First-principles data

Compound & Case & Theory & Remark & Result \\
\hline
Sr single atom on a free-standing 1H-MoTe$_{2}$ monolayer with a single O-for-Te substitution in the top Te layer & where it lands from above & r²SCAN+rVV10 & this method missed its lab check & Δz from the sheet mid-plane (positive upward) 3.25 Å \\
single S atom on free-standing 1L h-BN with a 21.8° 5–7 tilt grain boundary and B–B bonds & the relaxed defect's two sides differ, and one is called the upper, where it lands from below & r²SCAN+rVV10 & - & z − z$_{mid}$ (height above the sheet's mid-plane) -1.94 Å; partial charge on S (Bader) -1.23 e; m_S within the PAW augmentation sphere 0.00 Bohr magnetons; nearest-neighbour S(guest)–B(sheet) separation 1.84 Å; max. atomic displacement (sheet) 1.58 Å; magnetic moment from the integrated net spin density 0.00 Bohr magnetons \\